## 2-atom ruthenium cluster on oxygen-covered W(110) (1/2 monolayer, three-fold hollows, 2×1), energetically lowest form found, including reactive binding to the surface
r2SCAN+rVV10 results
remark: may include a change of the surface itself; it reacts with the surface, and a lower structure may well be missing
shortest distance to a surface W atom: 2.36 Å
net Bader charge on the cluster: -0.92 e
net Hirshfeld spin moment on the cluster: 1.0 μB